Simulation summary

Si₃N₄ (silicon nitride), N primary knock-on atom (PKA), β-Si₃N₄ lattice, site on a triad axis, 3-fold coordinated by Si, cell size 182 atoms, temperature 0 K, recoil misaligned from [10-10] by ca. 3° and aimed 6° off a bonded neighbour, Si atom at a lateral offset of 0.2 Å and a forward distance of 1.7 Å by r²SCAN molecular dynamics (remark: not checked against measurements) -> excess energy of the relaxed damaged cell over the undamaged cell following a recoil of 46.9 eV 8.60 eV, excess energy of the relaxed damaged cell over the undamaged cell following a recoil of 51.4 eV 8.60 eV
substitutional Sc impurity at a lattice site 4.6 Å beneath the (100) surface of Mo by RPBE on rescaled rev-vdW-DF2 geometries (remark: the same calculation in rev-vdW-DF2 missed its lab check on pure metals) -> Sc_Mo defect formation energy with chemical potentials from solid Sc and solid Mo 0.49 eV
BN in F-43m, Ti on B's site, charge 0, spin 1/2, about D2d symmetry, nucleus: B with 4 N at 1.53 to 1.58 Å, 2.61 Å from the atom with the most spin, mean of 4 alike by HSE06 hybrid DFT (remark: in a test radical the isotropic part was over 25% off the all-electron value) -> smallest-magnitude principal value of the ¹¹B hyperfine tensor -1.59 MHz, ¹¹B principal hyperfine component A2 (intermediate in magnitude) 1.96 MHz, largest-magnitude principal value of the ¹¹B hyperfine tensor -2.09 MHz, core contribution to A_iso(¹¹B) -0.10 MHz
polar orthorhombic Hf₀.₇₅Zr₀.₂₅O₂ (space group 29) with cation-site Sc at 12.5% and compensating O vacancies on 3.12% of the O sublattice, cell relaxed to zero stress, single Hf₂₁Zr₇Sc₄O₆₂ SQS, all units switched together via the tetragonal structure by HSE06 on r²SCAN+rVV10 geometries (remark: not checked against measurements) -> transition-state energy for polarization switching, relative to the initial polar state 27.7 meV per formula unit